Calculated properties

r²SCAN+rVV10 run on AlF₃(112̄0)/SiO₂(100) (P4₁2₁2) interface, fit 3 finished: shortest interatomic distance across the interface = 1.60 Å
r²SCAN+rVV10 run on NaCl(100)/Cu₃NbS₄(100) interface finished: shortest interatomic distance across the interface = 2.40 Å
r²SCAN+rVV10 run on Al(110)/YFeO₃(001) interface finished: shortest interatomic distance across the interface = 1.76 Å, interface dipole (ID) = 0.130 eV
r²SCAN+rVV10 run on Cmcm YGe(001) on Fm-3m K2S(110) finished: shortest interatomic distance across the interface = 2.73 Å, interface dipole (ID) = 1.59 eV